DFT results

When a single Mo adatom on Cu(111) with Si in a quarter of its top layer is calculated with RPBE (remark: not checked against measurements; functionals disagree on its spin; the added element's arrangement is assumed), the E_a for hopping along the fast-diffusion direction is 0.569 eV.